Simulation summary

When electron ionization of gaseous Mg(NCO)2 with neutral loss of Mg(NCO) to leave NCO⁺ and 2 free electrons is calculated with PBE0-D3(BJ)//ωB97X-D3(BJ) (remark: not checked against measurements), the thermochemical threshold at 0 K is 16.31 eV. When MeNH2 adsorbed on bare cubic TaN(100), distorted (coverage 0.65 × 10¹⁴ cm⁻², molecular state) is calculated with r2SCAN+rVV10 (remark: this method missed its lab check; the thin slab distorts; the surface is metastable, as it has a lower form), the ΔE_ads (negative means binding) is -1.56 eV.